Simulation summary

Formula; Space group; Functional; Remark; Formation energy per atom [eV per atom]
Na2RbCs3As2; P3m1; SG4; -; -0.27
ordered Hf0.75Zr0.25O2; P1; GGA-PBEsol; -; -3.56
AuNaHPS4; P1; r²SCAN; -; -0.48
CGe3; P-4m2; HSE; doubtful: it includes the strain energy of another functional's geometry; 0.57
Rh2MgCaC2; Fmmm; r²SCAN; -; 0.03
InCu2BS4; I-4; PET-OMAD-S (machine-learned potential); -; -0.44
PtPdRb4Se4; C2/m; GGA-PBEsol; -; -0.89
thallium(I) arsenate (Tl3AsO4); P63; DFT-LDA; doubtful: it includes the strain energy of another functional's geometry; -1.11
TaCs3SeTe3; R3m; GGA-PBEsol; -; -0.86
Al2BNP2; Cm; r²SCAN; -; -0.67
InAg2Sr; F-43m; DFT-LDA; -; -0.14
AgPtTi; P4/nmm; GGA-PBEsol; -; -0.54